With ωB97M-V/SMD//B3LYP-D4, we obtain for the Ge–H bond-breaking reaction of GeH$_{2}$(SiH$_{3}$)–H, a cluster model for SiGe, with HF$_{2}$⁻(aq) (direct mechanism with no adduct intermediate, 3 additional explicit waters, etchant concentration 1 mol/L) (remark: this method missed its lab check) a Gibbs free energy of the reactant complex relative to the separated reactants at 25 °C of 28.7 kJ/mol, a free energy change at 25 °C from the separate reactants to the transition state for Ge-F bond making, Ge-H bond breaking and H transfer of 129.6 kJ/mol and a Gibbs free energy of the product complex relative to the separated reactants at 25 °C of 16.0 kJ/mol. Calculations on an O atom (neighbours Zn at 1.95 Å (which has 4 O), Zn at 1.96 Å (4 O), Zn at 1.98 Å (4 O), In at 2.30 Å (5 O)) in amorphous phase of In-Ga-Zn-O with 5:1:6 cation stoichiometry (defect-free quenched configuration #4, spectral broadening 1 eV, measured ZnO peak used as the energy calibration standard) with r2SCAN with a full core hole (remark: not checked against measurements; a learned potential made the glass) yield a peak absorption cross section at the oxygen K edge (1st peak out of 2) of 1.15 Mb and an O K-edge XAS peak cross-section (peak 2 of 2) of 0.37 Mb.